Computed values

With r²SCAN, we obtain for an O vacancy–Y complex (2 Y in place of 2 neighbouring Hf) near the interface between monoclinic HfO₂(001) and amorphous SiO₂ (defect depth 0.2 Å from interface 1, host m-HfO₂) (remark: one site in one model; one charge is only metastable; the defect moves or rebonds away from this site; involves a charge at which the stack's own anions bond to each other; the same calculation in HSE06 missed its lab check) a Fermi level above the monoclinic HfO₂ VBM at which charge states +2 and 0 have equal formation energy of -0.18 eV.